Simulation summary

We ran RPBE//r2SCAN+rVV10 on the removal of one surface atom as Ge(g) on bare Si0.5Ge0.5(100), with buckled dimers (p(2×2)) (1.23 nm² cell) (remark: not checked against measurements; an upper bound; one random arrangement of the alloy) and found that its ΔE_removal at the most favorable site found, with any ligands drawn from the surface is 4.19 eV.
We ran RPBE//r2SCAN+rVV10 on the removal of one surface atom as CuI2(g) on I-covered Cu(110) at a coverage of 2.8 I atoms/nm², starting from the clean surface (surface area of 0.72 nm² per cell) (remark: not checked against measurements; an upper bound) and found that its ΔE_removal at the most favorable site found, with any ligands drawn from the surface is 3.26 eV.
When the removal of one surface atom as RuBr2(g) on Br-covered Ru(0001) at a coverage of 15.9 Br atoms/nm², starting from the clean surface (surface area of 0.76 nm² per cell) is calculated with r2SCAN+rVV10 (remark: not checked against measurements; a rebuilt layer, which a real surface needn't reach; an upper bound), the ΔE_removal at the most favorable site found, with any ligands drawn from the surface is 2.60 eV.
When the removal of one surface atom as InCl3(g) on HCl-adsorbed a-InGaZnO4 (7.7 HCl/nm², initially bare surface) (surface area of 1.16 nm² per cell) is calculated with rev-vdW-DF2//r2SCAN+rVV10 (remark: not checked against measurements; a rebuilt layer, which a real surface needn't reach; an upper bound; one patch of a glass that a learned potential made), the ΔE_removal at the most favorable site found, with any ligands drawn from the surface is 2.33 eV.
When the removal of one surface atom as AlBr3(g) on initially bare NiAl(110), after adsorbing 8.7 Br per nm² (0.92 nm² cell) is calculated with rev-vdW-DF2//r2SCAN+rVV10 (remark: not checked against measurements; an upper bound), the ΔE_removal at the most favorable site found, with any ligands drawn from the surface is 2.17 eV.
When the removal of one surface atom as H2O(g) on HF-adsorbed a-Al2O3 (5.4 HF/nm², initially bare surface) (surface area of 1.11 nm² per cell) is calculated with rev-vdW-DF2//r2SCAN+rVV10 (remark: not checked against measurements; a rebuilt layer, which a real surface needn't reach; an upper bound; one patch of a glass that a learned potential made; the slab may be too thin), the ΔE_removal at the most favorable site found, with any ligands drawn from the surface is 1.05 eV.
When the removal of one surface atom as Ag(g) on Cl-covered Ag(111) at a coverage of 13.9 Cl atoms/nm², starting from the clean surface (surface area of 0.86 nm² per cell) is calculated with r2SCAN+rVV10 (remark: not checked against measurements; a rebuilt layer, which a real surface needn't reach; an upper bound), the ΔE_removal at the most favorable site found, with any ligands drawn from the surface is 3.41 eV.
We ran HSE06//r2SCAN+rVV10 on the removal of one surface atom as CO2(g) on 4H-SiC(0001), with one H on each top Si atom, after adsorbing 6.1 O per nm² (surface area of 0.98 nm² per cell) (remark: not checked against measurements; a rebuilt layer, which a real surface needn't reach; an upper bound; on the hexagonally stacked one of this polytype's two terraces; this coverage is unstable against its neighbours, or a lower structure was missed) and found that its ΔE_removal at the most favorable site found, with any ligands drawn from the surface is 7.14 eV.